DFT results

Q: What does HSE06 ΔSCF on r2SCAN geometries give for a Zn atom (neighbours O at 1.91, 2.01 and 2.05 Å; H at 1.64 Å; nearest metal Ga at 3.00 Å; 1.64 Å from the defect) at an O vacancy with one H 2.1 Å away (charge -1; as H on metal; the missing O was bonded to 1 In, 1 Ga and 1 Zn; the metals nearest to the vacant site are Zn at 1.5 Å, Ga at 1.6 Å, In at 2.4 Å, Ga at 3.1 Å and Zn at 3.3 Å) in amorphous In-Ga-Zn-O (In:Ga:Zn = 1:3:2) (remark: not checked against measurements; a learned potential made the glass; the structure isn't a minimum in HSE06; metals trap two of the electrons, and in HSE06 such forms are almost never as stable as charge +1; without the cell's charged background, about 0.2 eV higher per unit of positive charge)?
A: The core-level Zn 2p binding-energy shift (relative to its element's mean in the defect-free film) is -0.32 eV.

Task: estimate the LAK ΔSCF on r2SCAN geometries result for a Zn atom (neighbours O at 1.97, 2.02, 2.13 and 2.24 Å; H at 1.64 Å; nearest metal Zn at 2.57 Å; 1.64 Å from the defect) at interstitial H (charge -1; as H on metal; nearest metals Zn at 1.6 Å, Zn at 1.7 Å, Zn at 2.3 Å, Zn at 2.5 Å and Ga at 2.9 Å) in amorphous Ga-Zn oxide (Ga:Zn = 1:2) (remark: not checked against measurements; a learned potential made the glass; usually not the lowest form at this charge; without the cell's charged background, about 0.2 eV higher per unit of positive charge).
Answer: core-level Zn 2p binding-energy shift (relative to its element's mean in the defect-free film) -0.14 eV

Task: estimate the HSE06 ΔSCF on r2SCAN geometries result for a Zn atom (neighbours O at 1.98, 1.98, 2.03 and 2.05 Å; nearest metal Zn at 3.04 Å; 2.46 Å from the defect) at an O vacancy (charge +2; the missing O was bonded to 3 In and 2 Zn; nearest metals In at 2.3 Å, Zn at 2.5 Å, In at 2.5 Å, Zn at 2.5 Å and In at 2.6 Å) in amorphous In-Ga-Zn oxide (In:Ga:Zn = 4:1:1) (remark: not checked against measurements; a learned potential made the glass; includes a lasting rearrangement of the glass; without the cell's charged background, about 0.2 eV higher per unit of positive charge).
Answer: core-level Zn 2p binding-energy shift (relative to its element's mean in the defect-free film) 0.21 eV

Task: estimate the HSE06 ΔSCF on r2SCAN geometries result for a Zn atom (neighbours O at 1.92, 2.00 and 2.02 Å; H at 1.63 Å; nearest metal In at 3.05 Å; 1.63 Å from the defect) at an O vacancy holding one H (charge +1; as H on metal; the missing O was bonded to 3 In and 1 Zn; nearest metals In at 1.8 Å, Zn at 2.0 Å, In at 2.2 Å, Ga at 3.5 Å and Zn at 3.7 Å) in amorphous In-Ga-Zn-O (In:Ga:Zn = 2:1:2) (remark: not checked against measurements; a learned potential made the glass; includes a lasting rearrangement of the glass; without the cell's charged background, about 0.2 eV higher per unit of positive charge).
Answer: core-level Zn 2p binding-energy shift (relative to its element's mean in the defect-free film) 0.22 eV

Task: estimate the LAK ΔSCF on r2SCAN geometries result for a Zn atom (neighbours O at 1.97, 2.00, 2.08, 2.12 and 2.19 Å; nearest metal Zn at 2.91 Å) in amorphous indium zinc oxide with an atomic In:Zn ratio of 2:1 (defect-free, quenched sample 5) (remark: not checked against measurements; a learned potential made the glass).
Answer: core-level Zn 2p binding-energy shift (relative to its element's mean in the defect-free film) 0.17 eV

Q: What does HSE06 ΔSCF on r2SCAN geometries give for a Zn atom (neighbours O at 1.92, 1.98 and 2.00 Å; H at 1.60 Å; nearest metal Zn at 2.69 Å; 1.6 Å from the defect) at an O vacancy holding one H (charge -1; as H on metal; the missing O was bonded to 1 In and 3 Zn; nearest metals Zn at 1.9 Å, Zn at 2.1 Å, In at 2.3 Å, Zn at 2.4 Å and Zn at 2.8 Å) in amorphous In-Zn oxide (In:Zn = 1:2) (remark: not checked against measurements; a learned potential made the glass; it may ionize in a larger cell; metals trap two of the electrons, and in HSE06 such forms are almost never as stable as charge +1; without the cell's charged background, about 0.2 eV higher per unit of positive charge)?
A: The core-level Zn 2p binding-energy shift (relative to its element's mean in the defect-free film) is 0.18 eV.

Q: What does HSE06 ΔSCF on r2SCAN geometries give for a Zn atom (neighbours O at 1.92, 1.95 and 1.99 Å; H at 1.62 Å; nearest metal Zn at 2.92 Å; 1.62 Å from the defect) at an O vacancy holding two H (charge 0; as two H on metals; the missing O was bonded to 3 In and 1 Zn; nearest metals Zn at 1.9 Å, In at 2.1 Å, In at 2.2 Å, In at 2.8 Å and In at 3.0 Å) in amorphous indium zinc oxide with an atomic In:Zn ratio of 1:1 (remark: not checked against measurements; a learned potential made the glass)?
A: The core-level Zn 2p binding-energy shift (relative to its element's mean in the defect-free film) is 0.32 eV.

Task: estimate the HSE06 ΔSCF on r2SCAN geometries result for a Zn atom (neighbours O at 1.88, 2.05, 2.07 and 2.41 Å; H at 1.80 Å; nearest metal In at 2.83 Å; 1.8 Å from the defect) at an O vacancy holding one H (charge -1; as H on metal; the missing O was bonded to 1 Ga and 2 Zn; nearest metals Zn at 1.6 Å, Ga at 1.6 Å, Zn at 2.6 Å, Zn at 2.7 Å and Zn at 3.4 Å) in amorphous In-Ga-Zn oxide (In:Ga:Zn = 2:1:1) (remark: not checked against measurements; a learned potential made the glass; it may ionize in a larger cell; metals trap two of the electrons, and in HSE06 such forms are almost never as stable as charge +1; without the cell's charged background, about 0.2 eV higher per unit of positive charge).
Answer: core-level Zn 2p binding-energy shift (relative to its element's mean in the defect-free film) -0.17 eV

Task: estimate the HSE06 ΔSCF on r2SCAN geometries result for a Zn atom (with a share of the trapped electrons; neighbours O at 1.90, 1.94 and 2.04 Å; nearest metal In at 2.53 Å; 2.26 Å from the defect) at interstitial H (charge -1; as a hydroxyl; nearest metals Zn at 2.3 Å, Zn at 2.4 Å, Zn at 2.5 Å, In at 2.5 Å and Zn at 2.8 Å) in amorphous In-Ga-Zn oxide (In:Ga:Zn = 5:1:6) (remark: not checked against measurements; a learned potential made the glass; it may ionize in a larger cell; metals trap two of the electrons, and in HSE06 such forms are almost never as stable as charge +1; without the cell's charged background, about 0.2 eV higher per unit of positive charge).
Answer: core-level Zn 2p binding-energy shift (relative to its element's mean in the defect-free film) -0.30 eV

Task: estimate the HSE06 ΔSCF on r2SCAN geometries result for a Zn atom (neighbours O at 1.91, 1.94 and 2.03 Å; H at 1.64 Å; nearest metal Zn at 2.99 Å; 1.64 Å from the defect) at an O vacancy with one H 4.0 Å away (charge -1; as H on metal; the missing O was bonded to 2 Ga and 2 Zn; the metals nearest to the vacant site are Ga at 1.3 Å, Zn at 1.8 Å, Zn at 2.1 Å, Zn at 3.2 Å and Zn at 3.4 Å) in amorphous gallium zinc oxide with an atomic Ga:Zn ratio of 1:1 (remark: not checked against measurements; a learned potential made the glass; metals trap two of the electrons; without the cell's charged background, about 0.2 eV higher per unit of positive charge).
Answer: core-level Zn 2p binding-energy shift (relative to its element's mean in the defect-free film) -0.49 eV

Task: estimate the HSE06 ΔSCF on r2SCAN geometries result for a Zn atom (neighbours O at 1.90, 2.05 and 2.08 Å; H at 1.66 Å; nearest metal Zn at 2.81 Å; 1.66 Å from the defect) at an O vacancy holding one H (charge -1; as H on metal; the missing O was bonded to 1 In, 1 Ga and 1 Zn; nearest metals In at 1.9 Å, Ga at 2.0 Å, Zn at 2.4 Å, In at 2.5 Å and Ga at 3.0 Å) in amorphous In-Ga-Zn-O (In:Ga:Zn = 3:2:1) (remark: not checked against measurements; a learned potential made the glass; it may ionize in a larger cell; metals trap two of the electrons, and in HSE06 such forms are almost never as stable as charge +1; includes a lasting rearrangement of the glass; without the cell's charged background, about 0.2 eV higher per unit of positive charge).
Answer: core-level Zn 2p binding-energy shift (relative to its element's mean in the defect-free film) 0.42 eV

Q: What does r2SCAN ΔSCF give for a Zn atom (with a share of the trapped electrons; neighbours O at 2.01, 2.05 and 2.09 Å; nearest metal In at 2.77 Å; 3.52 Å from the defect) at interstitial H (charge -1; as a hydroxyl; nearest metals Zn at 2.5 Å, In at 2.5 Å, Zn at 2.5 Å, Zn at 2.6 Å and In at 2.7 Å) in amorphous In-Ga-Zn oxide (In:Ga:Zn = 2:1:3) (remark: not checked against measurements; a learned potential made the glass; it may ionize in a larger cell; metals trap two of the electrons, and in HSE06 such forms are almost never as stable as charge +1; without the cell's charged background, about 0.2 eV higher per unit of positive charge)?
A: The core-level Zn 2p binding-energy shift (relative to its element's mean in the defect-free film) is -0.36 eV.

Q: What does LAK ΔSCF on r2SCAN geometries give for the nearest metal to an H on metal at interstitial H (charge -1) in amorphous In-Ga-Zn-O (In:Ga:Zn = 1:3:6) (remark: not checked against measurements; a learned potential made the glass; without the cell's charged background, about 0.2 eV higher per unit of positive charge; some sites include a lasting rearrangement of the glass; most sites probably have a lower form)?
A: The core-level Zn 2p binding-energy shift (relative to its element's mean in the defect-free film, mean over the 18 sites where it's bonded to 3 O and 1 H) is 0.10 eV and the core-level Zn 2p binding-energy shift (relative to its element's mean in the defect-free film, mean over the 5 sites where it's bonded to 4 O and 1 H) is 0.04 eV.

Task: estimate the HSE06 ΔSCF on r2SCAN geometries result for a Zn atom (neighbours O at 1.89, 1.95, 2.09 and 2.14 Å; nearest metal Zn at 2.73 Å) in amorphous In-Ga-Zn oxide (In:Ga:Zn = 1:1:4) (defect-free, quenched sample 5) (remark: not checked against measurements; a learned potential made the glass).
Answer: core-level Zn 2p binding-energy shift (relative to its element's mean in the defect-free film) 0.29 eV

Q: What does r2SCAN ΔSCF give for a Zn atom (neighbours O at 2.02, 2.05, 2.06 and 2.06 Å; H at 1.74 Å; nearest metal In at 2.99 Å; 1.74 Å from the defect) at interstitial H (charge -1; as H on metal; nearest metals Zn at 1.7 Å, In at 1.8 Å, In at 2.8 Å, In at 2.8 Å and Ga at 3.4 Å) in amorphous In-Ga-Zn oxide (In:Ga:Zn = 3:1:2) (remark: not checked against measurements; a learned potential made the glass; usually not the lowest form at this charge; without the cell's charged background, about 0.2 eV higher per unit of positive charge)?
A: The core-level Zn 2p binding-energy shift (relative to its element's mean in the defect-free film) is 0.07 eV.

Q: What does HSE06 ΔSCF on r2SCAN geometries give for a Zn atom (neighbours O at 1.90, 2.01 and 2.17 Å; H at 1.63 Å; nearest metal Zn at 2.62 Å; 1.63 Å from the defect) at an O vacancy holding two H (charge 0; as two H on metals; the missing O was bonded to 1 Ga and 3 Zn; nearest metals Ga at 1.6 Å, Zn at 2.1 Å, Zn at 2.2 Å, Zn at 3.0 Å and Zn at 3.5 Å) in amorphous gallium zinc oxide with an atomic Ga:Zn ratio of 1:5 (remark: not checked against measurements; a learned potential made the glass; includes a lasting rearrangement of the glass)?
A: The core-level Zn 2p binding-energy shift (relative to its element's mean in the defect-free film) is -0.18 eV.

Q: What does LAK ΔSCF on r2SCAN geometries give for the nearest metal to an H on metal at an O vacancy holding two H (charge +2) in amorphous In-Ga-Zn-O (In:Ga:Zn = 1:1:2) (remark: not checked against measurements; a learned potential made the glass; without the cell's charged background, about 0.2 eV higher per unit of positive charge; some sites include a lasting rearrangement of the glass)?
A: The core-level Zn 2p binding-energy shift (relative to its element's mean in the defect-free film, mean over 6 sites where that is Zn) is 0.37 eV, the core-level Zn 2p binding-energy shift (relative to its element's mean in the defect-free film, lowest of 6 sites where that is Zn) is -0.04 eV and the core-level Zn 2p binding-energy shift (relative to its element's mean in the defect-free film, highest of 6 sites where that is Zn) is 0.57 eV.

Task: estimate the HSE06 ΔSCF on r2SCAN geometries result for the complex formed by zinc on the gallium site and a hydrogen interstitial (Zn_Ga–Hᵢ) in CuAu-I ordered As₂GaIn (P4̄m2, #115) (In and Ga in alternate (001) planes (the real alloy is mostly random), charge 0, atom: Zn with 3 As at 2.39 to 2.42 Å, part of the defect) (remark: such values missed their lab check, which had only other elements; one k-point can split like atoms by about 0.3 eV).
Answer: core-level Zn 2p binding-energy shift (relative to Zn on Ga's site at charge -1) 0.72 eV

Task: estimate the r2SCAN ΔSCF on HSE06 geometries result for a Zn atom (bonded to 4 O at 1.92 to 2.26 Å; 2.6 Å from the defect's centre; 0.9 Å into the amorphous In3GaZn2O8 from the interface) at an O vacancy (charge +2; 0.4 Å into the amorphous Al2O3 from the interface) in a stack of amorphous Al₂O₃ film on amorphous In₃GaZn₂O₈ (remark: atoms' shifts narrowly missed their lab check; one small model of the interface; includes a wider rearrangement of the stack).
Answer: core-level Zn 2p binding-energy shift (relative to the mean line inside the amorphous In3GaZn2O8 without the defect) 0.99 eV

Task: estimate the r2SCAN ΔSCF result for a Zn atom (with a share of the trapped electrons; neighbours O at 2.05, 2.05 and 2.08 Å; nearest metal Ga at 2.59 Å; 1.52 Å from the defect) at an O vacancy with one H 2.4 Å away (charge -1; as H on metal; the missing O was bonded to 1 Ga and 2 Zn; the metals nearest to the vacant site are Zn at 1.5 Å, Ga at 1.6 Å, Zn at 1.6 Å, Zn at 3.5 Å and Ga at 3.6 Å) in underdense amorphous InGaZnO₄ of density 5.24 g/cm³ (remark: not checked against measurements; a learned potential made the glass; metals trap two of the electrons, and in HSE06 such forms are almost never as stable as charge +1; without the cell's charged background, about 0.2 eV higher per unit of positive charge).
Answer: core-level Zn 2p binding-energy shift (relative to its element's mean in the defect-free film) -0.11 eV

Q: What does r2SCAN ΔSCF give for a Zn atom (neighbours O at 1.93, 1.94, 1.95 and 1.97 Å; nearest metal Ga at 3.10 Å) in amorphous In-Ga-Zn-O (In:Ga:Zn = 1:2:1) (defect-free, quenched sample 6) (remark: not checked against measurements; a learned potential made the glass)?
A: The core-level Zn 2p binding-energy shift (relative to its element's mean in the defect-free film) is -0.45 eV.

Q: What does HSE06 ΔSCF on r2SCAN geometries give for the complex formed by germanium on the gallium site and zinc on the gallium site (Ge_Ga–Zn_Ga) in GaN (gallium mononitride) (charge 0, atom: Zn with 4 N at 2.00 to 2.07 Å, part of the defect) (remark: such values missed their lab check, which had only other elements)?
A: The core-level Zn 2p binding-energy shift (relative to Zn on Ga's site at charge -1) is 0.51 eV.

Task: estimate the r2SCAN ΔSCF result for a Zn atom (neighbours O at 2.01, 2.06, 2.10 and 2.25 Å; H at 1.63 Å; nearest metal Zn at 3.14 Å; 1.63 Å from the defect) at an O vacancy with one H 2.1 Å away (charge -1; as H on metal; the missing O was bonded to 2 In and 2 Zn; the metals nearest to the vacant site are Zn at 1.7 Å, In at 2.0 Å, Zn at 2.3 Å, In at 2.6 Å and Zn at 2.6 Å) in amorphous indium zinc oxide with an atomic In:Zn ratio of 1:3 (remark: not checked against measurements; a learned potential made the glass; it may ionize in a larger cell; metals trap two of the electrons, and in HSE06 such forms are almost never as stable as charge +1; without the cell's charged background, about 0.2 eV higher per unit of positive charge).
Answer: core-level Zn 2p binding-energy shift (relative to its element's mean in the defect-free film) -0.20 eV

Task: estimate the r2SCAN ΔSCF result for a Zn atom (neighbours O at 1.94, 1.95 and 1.95 Å; H at 1.65 Å; nearest metal Zn at 2.85 Å; 1.65 Å from the defect) at an O vacancy holding two H (charge 0; as two H on metals; the missing O was bonded to 2 In and 2 Zn; nearest metals Zn at 2.1 Å, Zn at 2.1 Å, In at 2.2 Å, In at 2.8 Å and Zn at 3.2 Å) in amorphous indium zinc oxide with an atomic In:Zn ratio of 1:5 (remark: not checked against measurements; a learned potential made the glass).
Answer: core-level Zn 2p binding-energy shift (relative to its element's mean in the defect-free film) -0.08 eV